Calculated properties

PET-OMat-S (machine-learned potential) predicts that Nb4CoAg2 (space group Cmmm) has a transverse acoustic velocity v_T in polycrystalline form of 2.540 km s⁻¹ and a Debye temperature from elastic wave velocities of 330.3 K.
DFT-LDA gives selenium replacing tellurium in Y4As3Te (space group P6_3/mmc) (on 1 of 6 sublattice sites) an electronic density of states near the Fermi level (within about 0.4 eV) of 0.253 states/eV per atom.
MACE-MPA-0 (machine-learned potential) predicts that Ir2CoAl (space group P3m1) has a formation energy from the elements of -0.18 eV atom⁻¹.
DFT (PBEsol) gives the (110) surface of Ti5Ni3 (space group P4/mmm) (10.5 Å film) an E_surf of 2.06 J m-2.
HSE06 hybrid DFT gives the (010) surface of NiSn2 (space group Pnma) (8.0 Å film) an electron work function of 4.44 eV.
rVV10 gives a two-dimensional crystal of ordered MoS0.5Se0.5Te (space group Cm) (3 layers thick) (remark: doubtful) an electron affinity (EA) of 4.47 eV.
r2SCAN meta-GGA predicts that the (010) surface plane of Ba2CaIn2Sb4 (space group C2/m) (5.1-Å-thick slab) has an electron affinity (EA) of 3.36 eV.
MACE-MPA-0 (machine-learned potential) gives stannite CuZn2InS4 (space group I-42m) a formation energy from the elements of -0.65 eV atom⁻¹.
SG4 gives the (100) surface plane of TiPt7 (space group I4/mmm) (3.9-Å-thick slab) (remark: doubtful: it includes the strain energy of another functional's geometry) an E_surf of 2.47 J m-2.
optB88-vdW gives antimony replacing selenium in NaSe (space group P6_3/mmc) (on 1 of 16 sublattice sites) a net spin magnetisation per cell of 0.911 Bohr magnetons and a highest spin moment of any atom of 0.445 Bohr magnetons.
HSE06 hybrid DFT predicts that the (100) surface of YScTe (space group P4/nmm) (8.4 Å film) has a calculated band-gap energy of 0.00 eV.
r2SCAN meta-GGA predicts that HfCoNiIn (space group F-43m) has a lattice parameter a of 6.258 Å.